First-principles data

Within DFT (LDA), an Al2CuRu(110) slab in No. 123 (6.5-Å-thick slab) is found to have a calculated band gap of 0.0 eV.
Within HSE06@PBE, BiSb3Se6 in No. 8 is found to have a calculated E_LUMO − E_HOMO of 0.040 eV.
Within DFT-PBEsol, neutral W_{Mo} in MoO6W in No. 99 (32-atom supercell, referenced to the pure elements) (remark: doubtful) is found to have an E_form of -0.8 eV.
Within DFT-PBEsol, a TiSi2-type titanium digermanide(100) slab (5.0-Å-thick slab) is found to have a density of states within about 0.2 eV of the Fermi energy of 0.717 states/eV per atom.
Within DFT-PBE, the (10-10) surface of TaN in P-62m (16.5 Å film) is found to have an electron work function of 4.0 eV. Measurements on TaN (phase not stated) find a work function of 4.3 eV (film, approximate, gate metal).
Hf5N7Zr2 in No. 166 was studied in PET-OMAD-S (machine-learned potential), where its elastic constant C44 equals 197.1 GPa and its VRH Poisson's ratio equals 0.255.
Within WC, rock-salt TiN in Fm-3m (remark: doubtful: it includes the strain energy of another functional's geometry) is found to have an E_f of -1.9 eV per atom. In experiments on it, the formation enthalpy is -336.6 kJ/mol (face-centred cubic, 298 K).
Pb_{Bi} in Ba4Bi3 in No. 220 (on 1 of 12 sublattice sites) was studied in DFT (r2SCAN), where its lattice parameter a equals 10.68 angstrom, its mean dopant-site bond length (CN = 8) equals 3.812 angstrom and its volumetric strain based on volume per atom equals 0.160 %.
Te_{Br} in a sheet of titanium tribromide (TiBr3) (with 16.7% tellurium) was studied in DFT-PBE, where its density of states within about 0.4 eV of the Fermi energy equals 0.338 states/eV per atom, its spin polarization around the Fermi energy equals 75.46 %, its net spin magnetisation per cell equals 1 Bohr magnetons and its maximum spin magnetic moment on a single atom equals 0.417 Bohr magnetons.
Within DFT (r2SCAN), Si substituting for Al (site 2 of 4) in InAl2N3 in P3m1 (1 in 12) is found to have a lattice parameter a of 3.227 angstrom, a lattice parameter c of 15.97 angstrom, a mean dopant-site bond length (CN = 4) of 1.805 angstrom and a volumetric strain based on volume per atom of -0.441 %.
A (110) film of NiW (ca. 9 Å thick, outermost tungsten exchanged for manganese) was studied in DFT (r2SCAN), where its density of states within about 0.2 eV of the Fermi energy equals 0.695 states/eV per atom, its spin polarization around the Fermi energy equals -6.33 % and its maximum spin magnetic moment on a single atom equals 3.933 Bohr magnetons.
an Al2GaInN4(010) slab in No. 8 (8.1-Å-thick slab) was studied in DFT (r2SCAN), where its surface energy per unit area equals 1.9 J/m^2.
F_{O} in magnesia (MgO) in No. 225 (with 6.25% fluorine) was studied in DFT (r2SCAN), where its lattice parameter a equals 4.242 angstrom, its mean dopant-site bond length (CN = 6) equals 2.211 angstrom and its volumetric strain based on volume per atom equals 3.441 %.
an orthorhombic platinum silicide(100) slab in No. 62 (11.2-Å-thick slab) was studied in DFT-PBEsol, where its surface energy per unit area equals 1.7 J/m^2.
Within BLYP, an Al2GaN3(010) slab in No. 44 (18.7-Å-thick slab) is found to have an ionisation energy of 5.4 eV.
Within DFT (LDA), Ti_{Ta} in C2TaV in No. 166 (on 1 of 7 sublattice sites) is found to have a lattice parameter a of 3.018 angstrom, a lattice parameter c of 14.64 angstrom, a mean dopant-site bond length (CN = 6) of 2.145 angstrom and a volumetric strain based on volume per atom of -0.823 %.